Simulation summary

Calculations on SnGe5C2 in Cm with hybrid DFT (HSE06) yield an electronic DOS in a window of about ±0.4 eV centered on the Fermi energy of 0.018 states/eV per atom.

With SCAN, we obtain for FeTlO3 in R-3 (remark: not the ground state) an electronic DOS in a window of about ±0.4 eV centered on the Fermi energy of 0.241 states/eV per atom, a spin polarization P close to the Fermi level of -60.79 % and a highest spin magnetic moment among all atomic sites of 2.211 μ_B.

Calculations on manganese substituting for tungsten in TaWMo3N5 in P3m1 (1 in 4) with SCAN+rVV10 yield an electronic DOS in a window of about ±0.4 eV centered on the Fermi energy of 0.435 states/eV per atom, a spin polarization P close to the Fermi level of 2.74 % and a highest spin magnetic moment among all atomic sites of 3.765 μ_B.

Calculations on lead substituting for scandium (3-fold site) in Sc2Ge3S3Te3 in R3m (1 in 6) with r2SCAN+rVV10 yield an electronic DOS in a window of about ±0.4 eV centered on the Fermi energy of 0.134 states/eV per atom.

With hybrid DFT (HSE06), we obtain for AuAg5 in P-62m an electronic DOS in a window of about ±0.4 eV centered on the Fermi energy of 0.247 states/eV per atom.

With DFT-PBEsol, we obtain for Zr2RuZn3 in R-3m an electronic DOS in a window of about ±0.4 eV centered on the Fermi energy of 0.870 states/eV per atom.

Calculations on a neutral native nickel interstitial in Y4Ni3Bi8 in P-4m2 (30-atom cell) with DFT-PBEsol yield an electronic DOS in a window of about ±0.4 eV centered on the Fermi energy of 0.573 states/eV per atom.

Calculations on nitrogen substituting for sulfur in Sc5Sb3S in P-31m (1 in 6) with HISS yield an electronic DOS in a window of about ±0.4 eV centered on the Fermi energy of 0.507 states/eV per atom.

With DFT (r2SCAN), we obtain for Sr2PtZn3Ga4 in P-4m2 an electronic DOS in a window of about ±0.4 eV centered on the Fermi energy of 0.412 states/eV per atom.

Calculations on Pt3Ni4Al7 in P4/mmm with BLYP yield an electronic DOS in a window of about ±0.4 eV centered on the Fermi energy of 0.397 states/eV per atom.

Calculations on a neutral copper-site vacancy in Ca3Cu2Zn2Sb4 in P-3m1 (44-atom cell) with DFT-PBEsol yield an electronic DOS in a window of about ±0.4 eV centered on the Fermi energy of 0.121 states/eV per atom.

With HSE12s, we obtain for zinc substituting for arsenic in Ba2Au2SnAs in P-6m2 (1 in 4) an electronic DOS in a window of about ±0.4 eV centered on the Fermi energy of 0.378 states/eV per atom.

Calculations on triclinic RhBi2 with hybrid DFT (HSE06) yield an electronic DOS in a window of about ±0.4 eV centered on the Fermi energy of 0.212 states/eV per atom.

Calculations on a substitutional molybdenum impurity (12-fold site) in tungsten in Pm-3n (1 in 32) with vdW-DF-cx yield an electronic DOS in a window of about ±0.4 eV centered on the Fermi energy of 0.446 states/eV per atom.

Calculations on boron substituting for nitrogen in Sr4In2N in I4_1/amd (1 in 4) with DFT (LDA) (remark: doubtful: a missing or small moment may come from starting with too little spin, or none) yield an electronic DOS in a window of about ±0.4 eV centered on the Fermi energy of 0.664 states/eV per atom.

With DFT-PBEsol, we obtain for Ba2Zn4Ga3Ge in C222 an electronic DOS in a window of about ±0.4 eV centered on the Fermi energy of 0.448 states/eV per atom.

Calculations on Mn2CoGe in P4/mmm with DFT (LDA) yield an electronic DOS in a window of about ±0.4 eV centered on the Fermi energy of 1.113 states/eV per atom, a spin polarization P close to the Fermi level of 1.59 % and a highest spin magnetic moment among all atomic sites of 2.025 μ_B.

With OFR2, we obtain for alpha-SnO in P4/nmm an electronic DOS in a window of about ±0.4 eV centered on the Fermi energy of 0.051 states/eV per atom.

With hybrid DFT (HSE06), we obtain for antimony substituting for indium in Cu3Au-type Pt3In (1 in 8) an electronic DOS in a window of about ±0.4 eV centered on the Fermi energy of 0.518 states/eV per atom.

With OFR2, we obtain for a neutral silicon-site vacancy in Ir7Si in Fm-3m (32-atom cell) (remark: doubtful: the k-mesh, or the interpolation on it, may be too coarse) an electronic DOS in a window of about ±0.4 eV centered on the Fermi energy of 0.875 states/eV per atom.

Calculations on HfRh4Zn2Al in P4/mmm with GAM yield an electronic DOS in a window of about ±0.4 eV centered on the Fermi energy of 0.247 states/eV per atom.

Calculations on gallium substituting for cobalt (site 2 of 2) in RhCo2Ni3Al6 in Amm2 (1 in 4) with DFT-PBEsol yield an electronic DOS in a window of about ±0.4 eV centered on the Fermi energy of 0.480 states/eV per atom, a spin polarization P close to the Fermi level of -2.09 %, a net magnetic moment of the simulation cell (spin only) of 1.23 μ_B and a highest spin magnetic moment among all atomic sites of 0.407 μ_B.

Calculations on a neutral tantalum-site vacancy (15-fold site) in Ta4Al3 in P6/mmm (28-atom cell) with DFT-PBEsol yield an electronic DOS in a window of about ±0.4 eV centered on the Fermi energy of 0.697 states/eV per atom.

Calculations on Rh15Ir2Pt19 in Cm (middle pair) with hybrid DFT (HSE06) yield an electronic DOS in a window of about ±0.4 eV centered on the Fermi energy of 1.123 states/eV per atom.

Calculations on Ca2Nb4IrPt3 in Amm2 with BEEF-vdW (remark: doubtful: it relaxed to a cell whose proportions differ from the given one's by over 8%) yield an electronic DOS in a window of about ±0.4 eV centered on the Fermi energy of 1.071 states/eV per atom and a CaNb2Ir2–CaNb2Pt2 mixing energy (I4/mmm endmembers as reference) of 25.09 meV/atom.

With r2SCAN+SOC, we obtain for Hf4Ta2Al3C3 in C2/c an electronic DOS in a window of about ±0.4 eV centered on the Fermi energy of 0.310 states/eV per atom.

Calculations on a neutral titanium-site vacancy in TiSn2 in Fddd (36-atom cell) with DFT (r2SCAN) yield an electronic DOS in a window of about ±0.4 eV centered on the Fermi energy of 0.670 states/eV per atom.

Calculations on Ca2Pd6Ge3 in P-62m with DFT (r2SCAN) yield an electronic DOS in a window of about ±0.4 eV centered on the Fermi energy of 0.454 states/eV per atom.

Calculations on Fe2Co in P-3m1 with PBEsol+SOC yield an electronic DOS in a window of about ±0.4 eV centered on the Fermi energy of 0.854 states/eV per atom, a highest spin magnetic moment among all atomic sites of 2.500 μ_B and a largest orbital moment magnitude on any atom of 0.083 μ_B.

With DFT (r2SCAN), we obtain for antimony substituting for phosphorus in Y4AsPSe2 in P2/m (1 in 4) an electronic DOS in a window of about ±0.4 eV centered on the Fermi energy of 0.316 states/eV per atom.

With rMS-RPBEl, we obtain for a neutral magnesium-site vacancy in MgLa7 in Fm-3m (32-atom cell) an electronic DOS in a window of about ±0.4 eV centered on the Fermi energy of 1.414 states/eV per atom.

With DFT (r2SCAN), we obtain for As substituting for P (next to 3 Cu and 6 Mn) in La2Cu9Mn3P7 in P-6 (1 in 14) (remark: not the ground state) an electronic DOS in a window of about ±0.4 eV centered on the Fermi energy of 0.210 states/eV per atom, a spin polarization P close to the Fermi level of -6.29 %, a net magnetic moment of the simulation cell (spin only) of 28.57 μ_B and a highest spin magnetic moment among all atomic sites of 4.160 μ_B.